According to GGA-PBEsol, Sr3OS2 (No. 164) has a bulk modulus of 61 GPa.